orthorhombic Cu<sub>3</sub>In<sub>4</sub>N<sub>5</sub>Sr<sub>8</sub> (No. 71) by r²SCAN -> ρ 5.26 g/cc, energy relative to competing phases -8 meV atom⁻¹, cohesive energy E<sub>c</sub> 3.61 eV/atom, density of states at the Fermi energy 0.15 per eV per atom [experimental value: density = 5.26 g/cm³ (orthorhombic, single crystal, calculated from X-ray cell)]
monoclinic Ca<sub>2</sub>P<sub>2</sub>S<sub>6</sub> (No. 14) by r²SCAN -> ρ 2.51 g/cc, energy relative to competing phases -125 meV atom⁻¹, cohesive energy E<sub>c</sub> 4.10 eV/atom
Rh3Ir (Pm-3m) by r²SCAN -> ρ 15.04 g/cc, energy relative to competing phases 11 meV atom⁻¹, cohesive energy E<sub>c</sub> 5.85 eV/atom, density of states at the Fermi energy 1.15 per eV per atom
orthorhombic Al<sub>2</sub>CaNi<sub>3</sub> (No. 65) by r²SCAN -> ρ 5.01 g/cc, energy relative to competing phases 79 meV atom⁻¹, cohesive energy E<sub>c</sub> 4.28 eV/atom, density of states at the Fermi energy 0.58 per eV per atom
Ba2CdSe3 (Pnma) by GGA-PBEsol -> ρ 5.72 g/cc, energy relative to competing phases -30 meV atom⁻¹
trigonal AuPdSn<sub>2</sub> (No. 164) by r²SCAN -> ρ 10.54 g/cc, energy relative to competing phases -11 meV atom⁻¹, cohesive energy E<sub>c</sub> 3.84 eV/atom, density of states at the Fermi energy 0.32 per eV per atom
Sr3GeS4 (Pmn21) by r2SCAN+rVV10 -> ρ 3.66 g/cc, energy relative to competing phases 56 meV atom⁻¹, cohesive energy E<sub>c</sub> 4.67 eV/atom
monoclinic Fe<sub>3</sub>Si<sub>2</sub>V (No. 12) by r²SCAN -> ρ 7.05 g/cc, energy relative to competing phases 11 meV atom⁻¹, cohesive energy E<sub>c</sub> 5.00 eV/atom, density of states at the Fermi energy 0.12 per eV per atom
ilmenite-type CdO<sub>3</sub>Sn by r²SCAN -> ρ 7.13 g/cc, energy relative to competing phases 1 meV atom⁻¹, cohesive energy E<sub>c</sub> 4.21 eV/atom [experimental value: CdO3Sn (perovskite type, Pnma): density = 7.615 g/cm³ (X-ray cell volume)]
monoclinic Ba<sub>2</sub>MgO<sub>7</sub>Si<sub>2</sub> by r²SCAN -> ρ 4.33 g/cc, energy relative to competing phases -18 meV atom⁻¹, cohesive energy E<sub>c</sub> 6.14 eV/atom [experimental value: Ba2MgO7Si2 (phase not stated): density = 4.26 g/cm³ (Eu-doped)]
hexagonal AuGeLa (No. 186) by r²SCAN -> ρ 9.48 g/cc, energy relative to competing phases -44 meV atom⁻¹, cohesive energy E<sub>c</sub> 4.71 eV/atom, density of states at the Fermi energy 0.19 per eV per atom
Ti4Mo2Si5 (Ibam) by r²SCAN -> ρ 5.45 g/cc, energy relative to competing phases 2 meV atom⁻¹, cohesive energy E<sub>c</sub> 5.57 eV/atom, density of states at the Fermi energy 0.38 per eV per atom
hexagonal Cu<sub>3</sub>Si (No. 194) by r²SCAN -> ρ 7.80 g/cc, energy relative to competing phases 24 meV atom⁻¹, cohesive energy E<sub>c</sub> 4.14 eV/atom, density of states at the Fermi energy 0.25 per eV per atom
tetragonal HfNi<sub>15</sub>Sn<sub>4</sub> (No. 123) by r²SCAN -> ρ 10.15 g/cc, energy relative to competing phases 6 meV atom⁻¹, cohesive energy E<sub>c</sub> 4.66 eV/atom, density of states at the Fermi energy 0.44 per eV per atom
LaOs4Ge6 (I-42m) by r²SCAN -> ρ 11.17 g/cc, energy relative to competing phases 27 meV atom⁻¹, cohesive energy E<sub>c</sub> 5.68 eV/atom, density of states at the Fermi energy 0.52 per eV per atom
cubic HfS (No. 225), no spin by r²SCAN -> ρ 10.25 g/cc, cohesive energy E<sub>c</sub> 5.90 eV/atom, density of states at the Fermi energy 0.579 per eV per atom
monoclinic GeS<sub>6</sub>Si<sub>2</sub> (No. 15) by r2SCAN+rVV10 -> ρ 2.67 g/cc, energy relative to competing phases 52 meV atom⁻¹, cohesive energy E<sub>c</sub> 4.14 eV/atom
monoclinic BeGe<sub>2</sub>N<sub>4</sub>Zn (No. 7) by r²SCAN -> ρ 5.59 g/cc, energy relative to competing phases 23 meV atom⁻¹, cohesive energy E<sub>c</sub> 4.55 eV/atom
GeSb3Se6 (R3) by r²SCAN -> ρ 4.76 g/cc, energy relative to competing phases 101 meV atom⁻¹, cohesive energy E<sub>c</sub> 2.85 eV/atom, density of states at the Fermi energy 0.35 per eV per atom
orthorhombic IrSr<sub>3</sub> (No. 63) by optB86b-vdW -> ρ 5.42 g/cc, energy relative to competing phases 4 meV atom⁻¹, density of states at the Fermi energy 0.64 per eV per atom
monoclinic CaMg<sub>3</sub>O<sub>12</sub>Si<sub>4</sub> (No. 5) by r²SCAN -> ρ 3.20 g/cc, energy relative to competing phases 16 meV atom⁻¹, cohesive energy E<sub>c</sub> 6.11 eV/atom
orthorhombic AlAsBiIn (No. 24) by r²SCAN -> ρ 5.89 g/cc, energy relative to competing phases 135 meV atom⁻¹, cohesive energy E<sub>c</sub> 3.01 eV/atom, density of states at the Fermi energy 0.00 per eV per atom
Pr2Pt4Zn3 (Cmce) by r2SCAN+rVV10 -> ρ 12.69 g/cc, energy relative to competing phases 4 meV atom⁻¹, density of states at the Fermi energy 0.34 per eV per atom
SC16 AsGa (No. 205) by r2SCAN+rVV10 -> ρ 5.77 g/cc, energy relative to competing phases 150 meV atom⁻¹, cohesive energy E<sub>c</sub> 3.34 eV/atom, density of states at the Fermi energy 0.00 per eV per atom [experimental value: AsGa (F-43m): density = 5.32 g/cm³ (semi-insulating), cohesive energy = 3.26 eV per atom (bulk 3D crystal)]